DFT results

| crystal | symmetry | method | distance to the next valence band [eV] |
|---|---|---|---|
| As₂Ba₆I₃Rh | C2/m | r2SCAN+rVV10 | 0.00 |
| As₂Ba₂OSr₂ | I4/mmm | r2SCAN+rVV10 | 0.00 |
| Sr2ScAlS5 | Cmc21 | DFT-r2SCAN | 0.00 |
| TlNbTeO6 | Ima2 | DFT-r2SCAN | 0.00 |
| Se₄Tl₃V | I4̄3m | r2SCAN+rVV10 | 0.00 |
| As₃BrO₆Pb₂ | P2₁/m | DFT-r2SCAN | 0.12 |
| MgTe | Pm3̄n | r2SCAN+rVV10 | 0.00 |
| AsCdFO₂ | P2₁/m | DFT-r2SCAN | 1.23 |